Simulation summary

a collision-limit estimate on PBE0-D3(BJ) gives the gas-phase reaction BCpCl2 → BCl2 + Cp (remark: not checked against measurements) an upper limit of log10 k∞ (k∞ in s⁻¹) at 200 °C of -18.8, an upper limit of log10 k∞ (k∞ in s⁻¹) at 300 °C of -12.1 and an upper limit of log10 k∞ (k∞ in s⁻¹) at 400 °C of -7.5. HSE06 on r2SCAN geometries predicts that a Ga atom (bonded to 4 O at 1.83 to 1.93 Å) in InGaZnO4 in the amorphous state (quenched, defect-free, sample ID 6) (remark: such values missed their lab check; a learned potential made the glass) has a ⁷¹Ga C_Q of 18.3 MHz. HSE06-D3(BJ)//r2SCAN+rVV10 gives the reaction Ga(CH3)3(g) → Ga(CH3)2* + CH3* (dissociative adsorption; Ga(CH3)2 goes to the As atom and CH3 to the In atom) at two bonded surface atoms (bare In and bare As) on clean InAs (110) facet (surface cell area 1.57 nm²) (remark: not checked against measurements) an adsorption energy before reaction (negative if bound) of -1.19 eV and a ΔE_rxn from the separated reactants to the product of -1.36 eV. r2SCAN+rVV10//rev-vdW-DF2 predicts that bromine transfer from adsorbed SiBrN(CH3)2 to the Si-terminated TiSi(210) surface (b < c < a setting) to form adsorbed SiN(CH3)2 (remark: the same calculation in rev-vdW-DF2 missed its lab check) has a forward activation barrier from the adsorbed reactant of 0.09 eV. r2SCAN on r2SCAN+rVV10 geometries predicts that a C atom (in CH3Al; bonded to 3 H and Al) of the adsorbed product of the step O-H* + O-AlMe2* → (O)2AlMe* + CH4 (earlier: AlMe3 monomer binds at O-H and loses Me as CH4) on amorphous SiO2 with 4.1 OH groups/nm² (adsorbed at an areal density of 0.69/nm²) (remark: one small patch, and a learned potential made the glass; the surface is metastable, as it has a lower form; the product may have lower forms) has a ground-state Bader charge of C of -0.76 e, a Bader charge of C with the core hole (hole charge included) of -1.40 e and an adsorbate Bader electron gain in the core-hole state (overstates charge transfer) of 0.11. transition-state theory on ωB97M-V//r2SCAN+rVV10 (no better than guessing on published processes) predicts that the initial uptake of Mo(CO)6 with no inhibitor on a-Si3N4 [4.3 NH2 + 4.3 NH per nm²] in comparison with a-SiO2 [4.1 OH per nm²] (under 10 Pa of precursor) (remark: r2SCAN+rVV10 missed its lab check on sticking probabilities; first steps on ideal surfaces, not a film's selectivity; one patch of a glass that a learned potential made; the slab has a lower form; this approach missed its lab check on selectivity) has a lg of the rate of uptake on Si3N4 divided by the rate of uptake on SiO2, T = 150 °C of -4.1, a lg of the rate of uptake on Si3N4 divided by the rate of uptake on SiO2, T = 250 °C of -3.3 and a lg of the rate of uptake on Si3N4 divided by the rate of uptake on SiO2, T = 350 °C of -2.7. ωB97M-V/SMD//B3LYP-D4 gives the second intermediate in the aqueous cleavage of the Ge-O bond of Ge(OH)3-OGeH3 (a cluster model of GeO2) by H2O2 (keeping its O-O bond) (3 further explicit waters, etchant at 1 mol/L, associative path; at this point: adduct) a WBI of the Ge–O bond to the leaving group of 0.57, a partial charge on the central Ge from IAO population analysis of 1.71 e and a net atomic charge of the leaving O from IAO population analysis of -0.89 e. B3LYP-D4/C-PCM predicts that the second transition state in the aqueous cleavage of the Si-Cl bond of Si(OSiH3)3-Cl (a cluster model of SiO2 with leftover Cl) by HF2⁻ (3 further explicit waters, etchant at 1 mol/L, associative path; at this point: Si-Cl breaks) has a Si–Cl(leaving group) distance of 2.689 Å and an abs(ν_imag) of 86 cm⁻¹. hybrid DFT (HSE06) predicts that a vacancy of As beside a vacancy of As in free-standing monolayer arsenene (buckled honeycomb) (remark: such values missed their lab check) has a (-/2-) defect level above the top of the valence band of 2.83 eV, a (-/2-) defect level below the bottom of the conduction band of -0.55 eV and a charge-state transition energy E(-1/-2) on the absolute vacuum scale of -3.03 eV. DFT (r2SCAN) gives a vacancy of O next to a vacancy of O in HfSiO4 [I41/amd] (charge 0) (remark: such values missed their lab check, which had only other elements; the frozen core may make Hf's shifts 10 to 20% too large) an initial-state Hf 4f BE shift vs. pristine bulk (one atom, 1.9 Å from defect center) of -0.49 eV and an initial-state E_B(defective) − E_B(pristine) for Hf 4f, averaged over 2 atoms 3.3 Å from the defect center of 0.03 eV. HSE06 on r2SCAN geometries predicts that an O atom (bonded to 3 In at 2.02 to 2.16 Å) in amorphous 2:1:1 indium-gallium-zinc oxide (quenched, defect-free, sample ID 7) (remark: such values missed their lab check; a learned potential made the glass; the sign means little, as η is near 1) has a ¹⁷O quadrupolar coupling constant C_Q of -4.61 MHz. optB88-vdW//r2SCAN+rVV10 gives the reaction Mo(cht)(CO)3 → C10H7MoO3* + H* (by C-H scission, with the H going to the surface's N; Mo(cht)(CO)3 = tricarbonyl(cycloheptatriene)molybdenum) on bare TiN(100) (1.16 nm² cell) (remark: r2SCAN+rVV10 missed its lab check on barriers) a transition-state energy referenced to the reactants at infinite separation of -0.22 eV. HSE06-D3(BJ)//r2SCAN+rVV10 gives the reaction SiH3CH3(g) → SiH2CH3* + H* (dissociative adsorption) at the two atoms of one dimer (bare Si and bare Si) on bare Si(001)-2×1 surface with one Ge atom occupying the closest equivalent top-layer position that has no bond to the site (surface cell area 2.36 nm²) (remark: r2SCAN+rVV10 missed its lab check on barriers) an activation barrier relative to the adsorbed state of 0.40 eV, an apparent barrier referenced to separated reactants of -0.38 eV, a reverse barrier height E_b,rev of 2.02 eV and an overall kinetic barrier (largest cumulative energy climb between any state and a later one) of 0.40 eV. transition-state theory on r2SCAN+rVV10 predicts that the reaction Ru(tmm)(CO)3 → C7H5O3Ru* + H* (by C-H scission; Ru(tmm)(CO)3 = tricarbonyl(trimethylenemethane)ruthenium) at a full inhibitor layer of benzenethiol (bound by PhSH → C6H5* + S* + ½ H2; 1.9 per nm²) on bare Ru(0001) (1.57 nm² cell, gas at 10 Pa) (remark: not checked against measurements; the inhibitors move aside, over an unknown barrier; with estimated vibrations) has a log10 A (s⁻¹), reaction from the adsorbed state, 250 °C of 12.5 and a log10 of the forward rate constant from the adsorbed state (s⁻¹) at 250 °C of -2.3. DFT (PBEsol) predicts that the band of the torsion of OH bonded to Sn (3 modes per cell) on hydroxylated rutile SnO2(110), with 4.7 terminal OH and 4.7 bridging OH per nm² (1.3 nm² cell) (remark: such values missed their lab check in r2SCAN+rVV10) has a mean harmonic wavenumber weighted by IR intensity of 610 cm⁻¹. r2SCAN on HSE06 geometries predicts that interstitial C in zinc-blende GaAs [F-43m] (charge 0, spin 1, about Cs symmetry, nucleus: As with 4 Ga at 2.42 to 2.46 Å, 4.91 Å from the atom with the most spin, mean of 2 alike) has a quadrupole coupling constant e²qQ/h of ⁷⁵As of 16.5 MHz and a spin-up minus spin-down electron count in the atom's Voronoi cell of 0.029 electrons. ωB97M-V/SMD//B3LYP-D4 with no outer waters predicts that the [SiO2(C6H5O)(OH)]²⁻ dianion in the aqueous phase (tetrahedral, singlet, ligand bound by 1 phenolic O; ligand, in any protonation state: phenolate) has a partial charge on Si from IAO population analysis of 1.77 e, an intrinsic atomic orbital charge on the phenolate ligand of -0.63 e, a mean IAO charge per oxido ligand of -1.28 e, an IAO fragment charge of the hydroxido ligand of -0.57 e and a net atomic charge of the most positive H from IAO population analysis of 0.395 e. r2SCAN+rVV10 predicts that perovskite-structured LaScO3 ((001) epitaxial film at a biaxial misfit strain of -2%, P21/m phase, pseudocubic axes chosen so that a ≤ b) (remark: this method missed its lab check; r2SCAN+rVV10 missed a lab check of how strain shifts anatase's soft mode) has a soft-mode frequency (E ∥ a) of 172 cm⁻¹, a soft-mode frequency ω_s in the b direction of 150 cm⁻¹, a soft phonon frequency for polarization along c of 172 cm⁻¹, a fraction of the a-axis ionic permittivity due to the soft mode of 0.10, a soft-mode share of the b-axis lattice permittivity of 0.51 and a fractional soft-mode contribution to ε_ion along c of 0.43. DFT (r2SCAN) predicts that wurtzite-type AlN with lanthanum substituted on 16.7% of the cation sites ((0001) thin film under -3% biaxial strain, one quasirandom Al40La8N48 supercell, monodomain state) (remark: the same calculation in r2SCAN+rVV10 missed its lab check) has a clamped-film piezoelectric coefficient d33,f along the film normal of 1.98 pm/V. HISS predicts that an unsaturated bond on a Ga atom bonded to three N atoms, close to the interface of SiO2 on the polar faces of Al0.25Ga0.75N (0.6 Å into the Al0.25Ga0.75N from interface 1, the metal face, (0001), of Al0.25Ga0.75N against SiO2, total charge +1, reaction: Ga-H + H on an anion → bare Ga + H2) (remark: one path at one site in one model; the reactants have a lower arrangement; not checked against measurements) has an E_a (forward) of 0.45 eV and a reaction energy, ΔE of 0.21 eV. RPBE predicts that substitutional Cl on the Ru site at the RuAl(110)/Ti(0001) coincidence interface (1.26 nm² of interface per solute atom, supercell with 10:18 surface cells, rotation angle 5.3°, in-plane strains in Ti of -2.2% and -4.2%) (remark: the same calculation in r2SCAN missed its lab check; an idealized interface, with no sites tried inside the Ti; a lower structure may exist; a lower, rearranged form isn't counted; the conductor would break within itself first) has a solute-induced change in the work of separation per solute atom in the Rice-Wang model, solute on the RuAl side after fracture (negative = embrittling) of -3.31 eV. ωB97X-D3(BJ) gives gaseous Zr(NH2)2(NMe2)2⁻ (doublet, anion of: diamidobis(dimethylamido)zirconium) (remark: more diffuse functions might bind the anion more; the ion is at best metastable) a r(Zr-N) (center to ligand) of 2.127 Å, a minimum bond angle θ(N–Zr–N) of 96 deg and a largest N–Zr–N bond angle of 130 deg. rev-vdW-DF2 gives a 2-atom nickel nucleus on the clean α-Al2O3(0001) surface (most stable configuration found, no reaction with the surface) (remark: the same calculation in r2SCAN+rVV10 missed its lab check; the flat form isn't level) a −E_form per atom of the adsorbed cluster, relative to isolated adatoms (positive = stable) of 0.98 eV, a binding energy of one atom to the rest of the adsorbed cluster, relative to an isolated adatom (positive if bound) of 1.97 eV and a formation energy per atom relative to the bulk metal of 2.12 eV. r2SCAN+rVV10//rev-vdW-DF2 gives splitting of chemisorbed CH3NH into adsorbed CH2NH and a hydrogen adatom on Si-terminated WSi2(112) with the tetragonal structure (remark: not checked against measurements) an energy change of the surface reaction, each species adsorbed on its own of 0.12 eV.